DFT results

When La<sub>2</sub>TiS<sub>5</sub> (#62) is calculated with DFT-r2SCAN, the bulk modulus is 88 GPa.
We ran r2SCAN+rVV10 on Nb<sub>2</sub>Sb<sub>2</sub>S<sub>7</sub> (#44) and found that its bulk modulus is 25 GPa.
When cesium chlorochromate (Pnma, No. 62) is calculated with DFT-r2SCAN, the bulk modulus is 14 GPa.
When Nb4SiB (P4/mcc) is calculated with DFT-r2SCAN, the bulk modulus is 213 GPa.
We ran DFT-r2SCAN on NbMnP<sub>2</sub> (#62) and found that its bulk modulus is 136 GPa.
When C<sub>12</sub>H<sub>12</sub>CdCl<sub>2</sub>N<sub>2</sub>O<sub>2</sub> (#2) is calculated with r2SCAN+rVV10, the bulk modulus is 23 GPa.
We ran r2SCAN+U on trirutile-type NiTa<sub>2</sub>O<sub>6</sub> and found that its bulk modulus is 210 GPa.
When LaAuZn<sub>2</sub>In (#119) is calculated with DFT-r2SCAN, the bulk modulus is 82 GPa.
When C<sub>18</sub>H<sub>20</sub>Au<sub>2</sub>N<sub>8</sub> (#2) is calculated with r2SCAN+rVV10, the bulk modulus is 16 GPa.
When Ba<sub>2</sub>Cu<sub>3</sub>O<sub>4</sub>Br<sub>2</sub> (#139) is calculated with DFT-r2SCAN, the bulk modulus is 56 GPa.
When V<sub>15</sub>Al (#221) is calculated with DFT-r2SCAN, the bulk modulus is 156 GPa.
When BaV(PO<sub>4</sub>)<sub>2</sub> (#2) is calculated with r2SCAN+U, the bulk modulus is 42 GPa.
When Ca<sub>3</sub>IrCu (#59) is calculated with DFT-r2SCAN, the bulk modulus is 38 GPa.
We ran DFT-r2SCAN on Ca<sub>2</sub>NiC<sub>2</sub> (#15) and found that its bulk modulus is 65 GPa.
When CaMgP<sub>2</sub>O<sub>7</sub> (#2) is calculated with DFT-r2SCAN, the bulk modulus is 78 GPa.
We ran r2SCAN+rVV10 on C10H13O11Pr (P-1) and found that its bulk modulus is 28 GPa.